Calculated properties

Task: estimate the r²SCAN result for Ca4HfN4 (space group P-1).
Answer: bulk modulus divided by modulus of rigidity 2.13, longitudinal sound velocity 5.96 km s⁻¹, shear-wave speed c_s 3.20 km s⁻¹, average elastic wave velocity v_m 3.57 km s⁻¹, θ_D 416 K and minimum lattice thermal conductivity 1.0 W/m·K

Task: estimate the r²SCAN result for CrBAsO (space group Pmc21, orthorhombic) (remark: metallic, and in good metals electrons carry most of the heat).
Answer: bulk modulus divided by modulus of rigidity 1.66, longitudinal sound velocity 6.49 km s⁻¹, shear-wave speed c_s 3.75 km s⁻¹, average elastic wave velocity v_m 4.17 km s⁻¹, θ_D 541 K and minimum lattice thermal conductivity 1.5 W/m·K